Calculated properties

alpha-Al<sub>2</sub>O<sub>3</sub>, vacancy-H pair (V<sub>O</sub>–H<sub>i</sub>), charge 0, spin 1/2, about C1 symmetry, nucleus: Al with 1 H at 1.81 Å and 5 O at 1.85 to 2.04 Å, 3.6 Å from the atom with the most spin; HSE06 (remark: this charge is never the stable one; the isotropic part lacks core polarization); a<sub>iso</sub>(²⁷Al): 44.9 MHz; axial hyperfine coupling constant b of ²⁷Al with A∥ = a + 2b: 3.33 MHz
wurtzite AlN (space group #186), vacancy-H pair (V<sub>N</sub>–H<sub>i</sub>), charge -1, spin 1/2, about C1 symmetry, nucleus: Al with 3 N at 1.90 to 1.92 Å, with the most spin; PBEsol on HSE06 geometries (remark: the isotropic part lacks core polarization); a<sub>iso</sub>(²⁷Al): 238 MHz; axial hyperfine coupling constant b of ²⁷Al with A∥ = a + 2b: 15.8 MHz